First-principles data

transition-state theory on optB88-vdW//r2SCAN+rVV10 gives the reaction MoF6 → MoF5* + F* at a full inhibitor layer of aniline (bound by aniline → C6H6N* + ½ H2; 2.7 per nm²), less one molecule per cell, on bare W(110) (1.48 nm² cell, gas at 10 Pa) (remark: not checked against measurements; an unconfirmed saddle; with estimated vibrations) an activation energy for reaction out of the adsorbed state from the Arrhenius equation at 400 °C of 0.17 eV, a log10 of the rate constant from the adsorbed state in s⁻¹ at 400 °C of 12.0, a log10(k<sub>rev</sub>/s⁻¹) at 400 °C of 11.4 and a log10 of forward reaction events per site per second at 400 °C, disregarding the reverse reaction of 4.1. transition-state theory on ωB97M-V//r2SCAN+rVV10 gives the reaction O-H* + Hf(OtBu)4 → O-Hf(OtBu)3* + tBuOH (Hf(OtBu)4 = tetrakis(tert-butoxo)hafnium) at a full inhibitor layer of (dimethylamino)trimethylsilane (bound by SiMe3(NMe2) + H* → SiC3H9* + C2H7N; 2.5 per nm²) on amorphous HfO<sub>2</sub> with 6.7×10¹⁴ OH/cm² (supercell area 1.19 nm², p<sub>gas</sub> = 10 Pa) (remark: not checked against measurements; a surface atom is drawn up, over an unknown barrier; an unconfirmed saddle; crowded by its periodic images; one patch of a glass that a learned potential made; the top may be a constrained point on the way into the layer; with estimated vibrations) a log10 of the rate constant from the adsorbed state in s⁻¹ at 250 °C of -2.9. rev-vdW-DF2//r2SCAN+rVV10 gives the reaction [C5H8N]* + Ru(EtCp)2 → EtCp* + [C5H8N]Ru(EtCp)* (Ru(EtCp)2 = bis(ethylcyclopentadienyl)ruthenium) at a full inhibitor layer of pentanenitrile (bound by BuCN → C5H8N* + ½ H2; 2.8 per nm²), less one molecule per cell, on pristine (100) surface of TiN (surface cell area 1.78 nm²) (remark: not checked against measurements) a ΔE<sub>r</sub> for forming the adsorbed products from the non-interacting reactants of 0.17 eV. r2SCAN+rVV10 gives the reaction Ru(tmm)(CO)3 → Ru(tmm)(CO)2* + CO* (Ru(tmm)(CO)3 = tricarbonyl(trimethylenemethane)ruthenium) at a full inhibitor layer of CF3C2H4SH (bound by CF3C2H4SH → C3H4SF3* + ½ H2; 5.7 per nm²), less one molecule per cell, on bare Ru(0001) (1.57 nm² cell) (remark: not checked against measurements; the inhibitors move aside, over an unknown barrier; the reference layer relaxed to a lower form) a ΔE<sub>r</sub> for forming the adsorbed products from the non-interacting reactants of -0.86 eV. transition-state theory on rev-vdW-DF2//r2SCAN+rVV10 gives the reaction Ru(C6H6)(chd) → C12H13Ru* + H* (by C-H scission; Ru(C6H6)(chd) = (benzene)(1,3-cyclohexadiene)ruthenium) on clean Cu(111) surface (supercell area 0.88 nm², p<sub>gas</sub> = 10 Pa) (remark: this method missed its lab check on sticking probabilities; assumes that the H is carried off) a log10(r<sub>net</sub> / s⁻¹) per site at 150 °C, competing reactions neglected of -2.7, a log10(r<sub>net</sub> / s⁻¹) per site at 250 °C, competing reactions neglected of -2.3, a log10(r<sub>net</sub> / s⁻¹) per site at 350 °C, competing reactions neglected of -2.0 and a log10(r<sub>net</sub> / s⁻¹) per site at 450 °C, competing reactions neglected of -1.7. optB88-vdW//r2SCAN+rVV10 gives the reaction OH* + PhPO3H2 → C6H6O3P* + H2O (PhPO3H2 = phenylphosphonic acid) on methylated amorphous SiO<sub>2</sub> as a model for SiOCH, with 2.8 Si–CH<sub>3</sub> nm⁻² and 1.4 OH nm⁻² (surface cell area 1.45 nm²) (remark: r2SCAN+rVV10 missed its lab check on barriers; a higher saddle may lie on the way; one patch of a glass that a learned potential made; the slab may have a lower form) a transition-state energy relative to the adsorbed state of 1.10 eV and a saddle-point energy relative to the isolated reactants of -0.52 eV.